α-cristobalite SiO2(101) with a single-silanol density of 4.9 nm⁻², band of the O-H stretch of OH bonded to Hf (the 3rd highest in wavenumber of 3 such; one mode per cell) at the reacting site after the step O-Hf(NEtMe)(OH)2* + H2O → O-Hf(OH)3* + HNEtMe (earlier: Hf(NEtMe)4 binds at O-H and loses NEtMe as HNEtMe, then H2O replaces the grafted group's NEtMe with OH, releasing HNEtMe (twice)), slab model with a cell area of 1.6 nm² | PBEsol (remark: such values missed their lab check in r2SCAN+rVV10; the product may have lower forms) | harmonic wavenumber 3707 1/cm